Ga2SiTe (I-42d, no. 122) | DFT-PBE | net magnetic moment μ: 0.00 Bohr magnetons per atom
NH4I (P-43m, no. 215) | DFT-r2SCAN | net magnetic moment μ: 0.00 Bohr magnetons per atom
YTa2Ni9 (R-3m, no. 166) | DFT-r2SCAN | net magnetic moment μ: 0.00 Bohr magnetons per atom
MgMoO4 (F-43m, no. 216) | DFT-HSE06 | net magnetic moment μ: 0.00 Bohr magnetons per atom
CaFe3C (Pm-3m, no. 221) | DFT-r2SCAN | net magnetic moment μ: 0.00 Bohr magnetons per atom
LuAcCl6 (P3, no. 143) | r2SCAN+rVV10 | net magnetic moment μ: 0.00 Bohr magnetons per atom
Na2CO3 (P63/mmc) | DFT-r2SCAN | net magnetic moment μ: 0.00 Bohr magnetons per atom
LiOsO4 (I-4, no. 82) | DFT-PBE | net magnetic moment μ: 0.17 Bohr magnetons per atom
SrFe(SO4)2 (P-1, no. 2) | r2SCAN+U (remark: the magnetic order is undecided) | net magnetic moment μ: 0.00 Bohr magnetons per atom
Eu2RuRh4B4 (Fmmm) | DFT-r2SCAN | net magnetic moment μ: 1.19 Bohr magnetons per atom
SiI2ClF5 (P1, no. 1) | r2SCAN+D4 | net magnetic moment μ: 0.00 Bohr magnetons per atom
NiRe2O6 (P21/c) | DFT-r2SCAN | net magnetic moment μ: 0.00 Bohr magnetons per atom
shortite Na2Ca2(CO3)3 | DFT-HSE06 | net magnetic moment μ: 0.00 Bohr magnetons per atom
Y3Hg2Ga4 (P-62m, no. 189) | DFT-r2SCAN | net magnetic moment μ: 0.00 Bohr magnetons per atom
Rb2CaFeF6 (Immm) | r2SCAN+U (remark: the magnetic order is undecided) | net magnetic moment μ: 0.40 Bohr magnetons per atom
KNaNi2F6 (Pmn21, no. 31) | DFT-r2SCAN | net magnetic moment μ: 0.00 Bohr magnetons per atom
U2BC (C2/m) | DFT-r2SCAN | net magnetic moment μ: 0.00 Bohr magnetons per atom
Pa2ZrO5S2 (P3m1, no. 156) | r2SCAN+rVV10 | net magnetic moment μ: 0.00 Bohr magnetons per atom
CsIrCl5 (P2/c) | r2SCAN+rVV10 | net magnetic moment μ: 0.00 Bohr magnetons per atom
Na2CdS2 (P3221) | r2SCAN+rVV10 | net magnetic moment μ: 0.00 Bohr magnetons per atom
Li3Ru2ZnP3 (P4/nmm) | DFT-r2SCAN | net magnetic moment μ: 0.00 Bohr magnetons per atom
MnTi3N4 (I4/mmm, no. 139) | DFT-r2SCAN | net magnetic moment μ: 0.00 Bohr magnetons per atom
tetragonal BiOBr (P4/nmm) | optB86b-vdW | net magnetic moment μ: 0.00 Bohr magnetons per atom
NaBeFeO3 (Cc, no. 9) | r2SCAN+U | net magnetic moment μ: 0.00 Bohr magnetons per atom